Task: estimate the PBEsol result for Ge3NiPd2Ti3 [Amm2].
Answer: theoretical band gap 0.00 eV